Mg-W compound MgW in Cmmm, -1% biaxial strain in the (010) plane
functional: WC
density of states within about 0.2 eV of the Fermi level: 0.537 states/eV per atom

InAs in C2/m, on the lattice of InSb
functional: r²SCAN
density of states within about 0.2 eV of the Fermi level: 0.606 states/eV per atom
mean Fermi velocity: 8.963 10⁵ m/s

Hf4Ru2BN in P-3m1, on the lattice of Hf4Mo2BN
functional: GGA-PBE
density of states within about 0.2 eV of the Fermi level: 0.743 states/eV per atom

AlAsBN in Cm, on the lattice of AlBNP
functional: r²SCAN
density of states within about 0.2 eV of the Fermi level: 0.102 states/eV per atom

CoNiB2 (cobalt nickel boride) in Amm2, -3% biaxial strain in the (001) plane
functional: GGA-PBEsol
density of states within about 0.2 eV of the Fermi level: 0.477 states/eV per atom
mean Fermi velocity: 3.621 10⁵ m/s
energy relative to the unstrained cell: 22.58 meV/atom

S3TaTeW in P3m1
functional: WC
density of states within about 0.2 eV of the Fermi level: 0.431 states/eV per atom

fcc palladium, at 7.5 GPa
functional: WC
density of states within about 0.2 eV of the Fermi level: 2.046 states/eV per atom
mean Fermi velocity: 3.099 10⁵ m/s

VNbO4 (vanadium niobium oxide) in Cmmm, at 10 GPa
functional: TPSS
density of states within about 0.2 eV of the Fermi level: 0.478 states/eV per atom
spin polarisation near the Fermi level: 84.93 %
largest spin moment on one atom: 1.599 μB

AsFe2PSe6 in Cm
functional: rev-vdW-DF2
density of states within about 0.2 eV of the Fermi level: 0.724 states/eV per atom

monoclinic cobalt monogermanide, +3% shear strain between [010] and [100]
functional: GGA-PBEsol
density of states within about 0.2 eV of the Fermi level: 0.566 states/eV per atom
energy relative to the unstrained cell: 3.967 meV/atom
shear stress: 3.279 GPa

NaCl-type zirconium monosulfide
functional: GGA-PBEsol
remark: doubtful
density of states within about 0.2 eV of the Fermi level: 0.675 states/eV per atom
mean Fermi velocity: 8.029 10⁵ m/s

FePtO3 in Cmcm, at 4 GPa
functional: GGA-PBE
density of states within about 0.2 eV of the Fermi level: 0.606 states/eV per atom
spin polarisation near the Fermi level: -98.98 %
largest spin moment on one atom: 3.468 μB

ZrTiN2 in P4/mmm
functional: GGA-PBE
density of states within about 0.2 eV of the Fermi level: 0.407 states/eV per atom
mean Fermi velocity: 7.434 10⁵ m/s

RuCoTiSi6 in Imm2
functional: GGA-PBEsol
density of states within about 0.2 eV of the Fermi level: 0.257 states/eV per atom

MnSnS3 (manganese tin sulfide) in R3m
functional: vdW-DF-C09
density of states within about 0.2 eV of the Fermi level: 0.444 states/eV per atom
spin polarisation near the Fermi level: -57.76 %
largest spin moment on one atom: 2.806 μB

Ti2Nb3Mo3 in Pmm2, +2.4% biaxial strain in the (010) plane, other dimensions held
functional: r2SCAN+rVV10
density of states within about 0.2 eV of the Fermi level: 1.255 states/eV per atom